Simulation summary

At the r²SCAN level, InSnSb [F-43m] shows a unit-cell edge length a of 7.289 Å, a calculated density of 6.093 g/cm³, an average nearest-neighbor distance of 3.156 Å and a mean interatomic distance between antimony and its 4 nearest neighbouring atoms of 3.156 Å.
According to HISS, tetragonal Zr3NbN4 [I4/mmm, no. 139] has a density of states within about 0.2 eV of the Fermi energy of 0.320 states/eV per atom.
According to PET-OMat-S (machine-learned potential), hexagonal Au3Pd2In [P-6m2, no. 187] (remark: without LO-TO splitting) has a highest Γ-point phonon frequency of 199 cm^-1.
At the PBEsol+SOC level, CoNiTe2O2 [P4mm] (+2.4% biaxial strain in the (001) plane, other dimensions held) shows a magnetic moment per atom of 0.13 μ_B/atom.
At the PBEsol+D3(BJ)+U level, CaZn2GaSi [I4mm] shows a density of states within about 0.2 eV of the Fermi energy of 0.197 states/eV per atom.
At the PBEsol0+SOC level, rhombohedral Pb3SnS4 [R-3m, no. 166] (remark: doubtful: the k-mesh, or the interpolation on it, may be too coarse) shows a theoretical energy band gap of 0.25 eV.
According to MACE-MPA-0 (machine-learned potential), Sc2GaAlN4 [I-4] (+2.4% biaxial strain in the (001) plane) has a strain energy of 4.713 meV per atom and an average in-plane stress (tensile positive) of 2.154 GPa.
According to r2SCAN+D3(BJ), orthorhombic TeSe3O8 [Ama2, no. 40] has a unit-cell edge length a of 5.136 Å, a lattice constant b of 11.88 Å, a unit-cell parameter c of 11.82 Å, a calculated density of 4.533 g/cm³, an average nearest-neighbor distance of 1.718 Å and a smallest first-neighbour distance of selenium of 1.635 Å.
According to rVV10, tetragonal Zr6IrPd [I4/mmm, no. 139] has a volume per atom of 21.0 Å³/atom.
According to PBEsol, tetragonal Cs2K2Mg4Sb3As [I4mm, no. 107] has a formation energy from the elements of -0.61 eV atom⁻¹.
At the TM level, MgWSe4 [P2/c] shows a volume per atom of 23.2 Å³/atom.
According to HSEsol+SOC, SnGeSi [P-3m1] has a volume per atom of 25.0 Å³/atom.